Computed values

1. C₄H₁₀N₄Se₂ [P2₁/c]: r²SCAN+D3(BJ) electron effective mass 1.13 m_e
2. InAlBP₃ [Imm2]: DFT (PBEsol) electron effective mass 0.34 m_e
3. Sr2Bi2O7 [C2/m], on the lattice of Sr2V2O7: DFT (r2SCAN) electron effective mass 0.40 m_e
4. Lu₃CuO₆ [P-1], ε = +3% along [010], all other strain components zero: DFT (r2SCAN) electron effective mass 1.69 m_e
5. SnPtSe₄ [Imma]: DFT (r2SCAN) electron effective mass 0.36 m_e
6. BaAl₂Ti₂O₈ [P-3]: HSEsol (remark: doubtful) electron effective mass 0.65 m_e
7. RbTlCu₄Cl₄I₂ [Pm]: hybrid DFT (HSE06) electron effective mass 0.66 m_e
8. Sn₂HfSSe₅ [P3m1]: optB86b-vdW electron effective mass 0.40 m_e
9. C₁₀H₈ClN₃ [P-1]: mBEEF electron effective mass 4.61 m_e
10. cinnabar (HgS) [P3₂21]: rev-vdW-DF2 electron effective mass 0.76 m_e [observed: HgS (β, F-43m): electron mass 0.028 m_e]
11. YHfTaO6 [P-31c]: SOGGA11 electron effective mass 1.29 m_e
12. ordered CuZn₀.₅Cd₀.₅GaS₃ [P1]: BEEF-vdW electron effective mass 0.14 m_e